{"compound": "H-containing O vacancy near the interface of Al₂O₃ on an As-terminated In₀.₅Ga₀.₅As(001) surface", "system": "2.8 Å into amorphous Al₂O₃ from interface 1, the upper As-terminated In₀.₅Ga₀.₅As(001) face against Al₂O₃", "method": "HISS", "remark": "one site in one model; not checked against measurements", "passivation reaction energy (negative if exothermic) exchanging atoms with H2 molecules (Fermi level at mid-gap of In0.5Ga0.5As) [eV]": -0.33}
{"compound": "Si dangling bond (backed by two C and one O) with added H near the interface of SiO2 on 3C-SiC(001)", "system": "0.8 Å into the 3C-SiC from interface 2", "method": "DFT-HSE06", "remark": "one site in one model; a lower structure may be missing; this method missed its lab check", "passivation reaction energy (negative if exothermic) exchanging atoms with H2 molecules (Fermi level at mid-gap of 3C-SiC) [eV]": -0.38}